- amorphous In-Ga oxide (In:Ga = 1:2), Ga atom (with a share of the trapped electrons; neighbours O at 1.88, 1.99, 2.03 and 2.08 Å; nearest metal In at 2.74 Å; 1.72 Å from the defect) at an O vacancy (charge 0; the missing O was bonded to 1 In and 2 Ga; nearest metals In at 1.6 Å, Ga at 1.7 Å, Ga at 2.4 Å, Ga at 3.2 Å and Ga at 3.7 Å): r2SCAN ΔSCF (remark: not checked against measurements; a learned potential made the glass) Ga 2p core-level shift (CLS) from the mean Ga binding energy in the pristine film -0.20 eV
- amorphous phase of In-Ga-Zn-O with 1:3:6 cation stoichiometry, O atom (neighbours Ga at 1.83 Å (which has 4 O), Zn at 1.90 Å (4 O), Zn at 2.08 Å (4 O); 2.6 Å from the defect) at an O vacancy with one H 2.5 Å away (charge -1; as H on metal; the missing O was bonded to 1 Ga and 2 Zn; the metals nearest to the vacant site are Zn at 1.3 Å, Ga at 1.7 Å, Ga at 2.8 Å, Zn at 2.9 Å and Zn at 3.4 Å): r2SCAN ΔSCF (remark: not checked against measurements; a learned potential made the glass; metals trap two of the electrons, and in HSE06 such forms are almost never as stable as charge +1; without the cell's charged background, about 0.2 eV higher per unit of positive charge) O 1s core-level shift (CLS) from the mean O binding energy in the pristine film -0.52 eV
- TiSi<sub>2</sub> [Cmcm], Li on the Si site, most favorable crystallographically distinct site: PBEsol on r2SCAN geometries (remark: not checked against measurements) heat of solution of lithium (references: bulk Li and bulk Si) 0.37 eV
- gaseous LaCl3(SMe2), name: trichloro(dimethyl sulfide)lanthanum: G0W0@ωB97X-D3(BJ)//ωB97X-D3(BJ) (remark: not checked against measurements) vertical ionization energy from occupied level 1 (counted from the HOMO, degenerate levels as one) 10.7 eV, vertical ionization energy from occupied level 2 (counted from the HOMO, degenerate levels as one) 11.0 eV, vertical ionization energy from occupied level 3 (counted from the HOMO, degenerate levels as one) 11.3 eV, vertical ionization energy from occupied level 4 (counted from the HOMO, degenerate levels as one) 11.7 eV, vertical ionization energy from occupied level 5 (counted from the HOMO, degenerate levels as one) 11.9 eV, vertical ionization energy from occupied level 6 (counted from the HOMO, degenerate levels as one) 12.8 eV
- amorphous Ga-Zn oxide (Ga:Zn = 2:1), O atom (bonded to 2 Ga; to 3 Ga without the defect; 3.10 Å from the defect) at interstitial H (charge -1; as H on metal; nearest metals Ga at 1.6 Å, Zn at 2.1 Å, Ga at 2.3 Å, Ga at 2.9 Å and Ga at 3.1 Å): LAK on r2SCAN geometries (remark: such values missed their lab check; a learned potential made the glass; usually not the lowest form at this charge; includes a lasting rearrangement of the glass) C_Q (e²qQ/h) of ¹⁷O 4.94 MHz
- Ruddlesden-Popper Sr5Ti4O13 with 2 Ba for Sr in 2 formula units, lowest arrangement found, stress-free, space group Cc, the ideal Ruddlesden-Popper cell's axes a ≤ b, single domain at 0 K and fixed strain: GGA-PBEsol (remark: the same calculation in r2SCAN+rVV10 missed its lab check; functionals disagree on whether it's polar; the cell is polar, so this may be a frozen ferroelectric's response) smallest principal value of the zero-frequency dielectric tensor 54.8, principal static dielectric constant ε<sub>2</sub> (ε<sub>1</sub> ≤ ε<sub>2</sub> ≤ ε<sub>3</sub>) 227, largest principal component of the total (electronic + ionic) static dielectric tensor 360
- amorphous Al<sub>2</sub>O<sub>3</sub> with 7.2 OH groups/nm², C atom (in a molecule with no bond to the surface; bonded to 3 H and Si; one of 3 alike) of intact adsorbed SiMe3(NEt2), at a coverage of 0.90/nm²: r2SCAN on r2SCAN+rVV10 geometries (remark: one small patch, and a learned potential made the glass; the surface is metastable, as it has a lower form) atoms-in-molecules (AIM) charge on C in the ground state -0.67 e, Q<sub>Bader</sub> of C (final state, incl. core-hole charge) -1.39 e, extra electrons in the adsorbate's Bader volumes with the core hole relative to the ground state (overestimate of charge transfer) 0.06, spread of the C 1s initial-state shifts across like atoms (highest minus lowest) 0.20 eV
- aqueous cleavage of the Ge-Si bond of Ge(OH)-Si at a corner of a ten-atom cage cut from silicon and capped with H, as on a (111) face, with Si elsewhere (a cluster model of SiGe) by OH⁻, 3 added explicit waters, c(etchant) = 1 mol/L, along the associative path: ωB97M-V/C-PCM//B3LYP-D4 (remark: this method missed its lab check; ωB97M-V's barriers for Ge and SiGe are far above those from measured etch rates) Gibbs free energy barrier at 25 °C (largest rise from the reactants or any preceding minimum) 92.2 kJ mol⁻¹, log10(k<sub>Eyring</sub>/s⁻¹) per bond at 25 °C with 1 mol/L etchant -3.4
- polar o-phase (Pca21) ZrO<sub>2</sub> (010) film with 2 layers of metal ions and vacuum on both sides, polarization along c, H<sub>2</sub>O adsorbed on both sides, 2 per side per 27 Å² surface cell: one-shot HSE06 on r2SCAN+rVV10 orbitals and geometries (remark: not checked against measurements; the bare film is only metastable; sensitive to the arrangement of H) shift in bulk-based ionization potential from the bare-slab value (averaged over both surfaces) -0.19 eV
- GeSe<sub>2</sub> in non-crystalline form, reaction Se-Se + CH3OH → Se-OCH3 + H-Se of one molecule with one Se-Se bond, at one 2.36 Å bond picked for a low transition state, with the attacked Se bonded to 1 Ge and 1 Se, and the leaving Se to 1 Se and 1 Ge at an angle of 101° to the bond: PBE0-D3(BJ) on r2SCAN+rVV10 geometries (remark: barely checked against measurements; a learned potential made the glass; probably about 0.2 eV too low, to judge by coupled cluster on molecules; a higher saddle may lie on the way) energy of the transition state with respect to the separated reactants (free molecule and glass) 1.44 eV, barrier height from the molecule's lowest-energy configuration adjacent to the bond 1.76 eV
- perovskite polymorph of GdScO<sub>3</sub>, (110)-oriented film under -2% biaxial strain, Pnma phase, pseudocubic axes with a ≤ b, single domain, constant strain, T = 0 K: GGA-PBEsol (remark: not checked against measurements) smallest principal value of the zero-frequency dielectric tensor 23.0, principal static dielectric constant ε<sub>2</sub> (ε<sub>1</sub> ≤ ε<sub>2</sub> ≤ ε<sub>3</sub>) 27.4, largest principal component of the total (electronic + ionic) static dielectric tensor 27.7
- the reaction Sc(N(CH3)2)3* → Sc(CH3NCH2)(N(CH3)2)2* + H* on Al/Sc-terminated Al3Sc(111) precovered with 5.4 C2H5 per nm², 2.03 nm² cell: RPBE//rev-vdW-DF2 (remark: the barrier may be too high, as the path starts above the reactants' lowest state; it binds differently on the clean surface) difference in gas-referenced transition-state energy between the covered and clean surfaces (covered − clean) 2.09 eV